Calculated properties

Calculations on a monoclinic ordered NiGe$_{0.25}$Si$_{0.75}$(10$\bar{1}$) slab in Pm (top layer Si, then Si and Ni) with r²SCAN yield an electron work function of 5.1 eV.
Calculations on a (103) slab of tetragonal BaMg$_{2}$InGa intermetallic in I4mm (top layer Mg, then Ga) with r²SCAN yield an electron work function of 3.2 eV.
Calculations on a CuAl2-type FeSn$_{2}$(100) slab (top layer Sn, then Fe) with r²SCAN yield an electron work function of 4.5 eV.
Calculations on a (101) slab of tetragonal LaFeGe$_{3}$ (lanthanum iron germanide) in I4mm (top layer half a layer of La, then Ge) with r²SCAN yield an electron work function of 2.9 eV.